Simulation summary

compound, space group, functional, "r²SCAN intraband plasma frequency with spin-orbit coupling correction, if any [eV]"
C3Hf4N, Pm-3m, "the bands' velocities (r²SCAN, with PBEsol's spin-orbit correction)", 5.00
HfTiN2, P4/mmm, "the bands' velocities (r²SCAN, with PBEsol's spin-orbit correction)", 7.85
Zr5CuPb3, P63/mcm, "the bands' velocities (r²SCAN, with PBEsol's spin-orbit correction)", 2.61
Si2Th3, P4/mbm, "the bands' velocities (r²SCAN, with PBEsol's spin-orbit correction)", 2.81